Q: What does r2SCAN meta-GGA give for a dangling bond of Si3≡Si• type near the Si(001)/HfO2 interface (0.6 Å into the Si from interface 1, the upper (001) face of Si against HfO2, total charge +1, reaction: among the atoms of Si-H + H on an anion, a step that breaks Si-H and O-H and forms Si-H and O-H) (remark: one path at one site in one model; the end is hardly a minimum; the end differs between HSE06 and r2SCAN; the same calculation in HSE06 missed its lab check)?
A: The relative energy of the final state (zero = isolated neutral dangling bond + H2 gas + hole at EV of Si) is 0.30 eV.

Q: What does r2SCAN meta-GGA give for Si_2O≡Si dangling bond near the Si(001)/Al2O3 interface (0.6 Å into the Si from interface 1, the upper (001) face of Si against Al2O3, total charge +1, reaction: Si-H + H in a bond of the channel → bare Si + H2) (remark: one path at one site in one model; an end point may not be fully relaxed; the path dips below its end; the same calculation in HSE06 missed its lab check)?
A: The relative energy of the final state (zero = isolated neutral dangling bond + H2 gas + hole at EV of Si) is -0.10 eV.

Q: What does HSE06 hybrid DFT give for an N dangling bond (backed by two Si) near the interface of Si3N4 on Si(001) (0.0 Å into the Si from interface 2, total charge +1, reaction: among the atoms of N-H + H in a bond of the channel, a step that breaks Si-H and Si-H and forms Si-Si and N-H) (remark: one path at one site in one model; this method missed its lab check)?
A: The relative energy of the final state (zero = isolated neutral dangling bond + H2 gas + hole at EV of Si) is -3.89 eV.